La2AuGe in P4/mmm, (110) surface, 10.3 Å film by DFT (PBEsol) => surface energy γ 0.82 J m⁻²
HfPdSi (0 1 0) surface in P21/m, No. 11, film 5.8 angstroms in thickness by DFT (PBEsol) => surface energy γ 2.46 J m⁻²
Hf2VC3 (1 1 0) surface in I4/mmm, No. 139, film 4.5 angstroms in thickness by HSE12s+SOC (remark: doubtful: it includes the strain energy of another functional's geometry) => surface energy γ 1.60 J m⁻²
RuB (0 1 0) surface in Immm, No. 71, film 9.8 angstroms in thickness by DFT (PBEsol) => surface energy γ 3.37 J m⁻²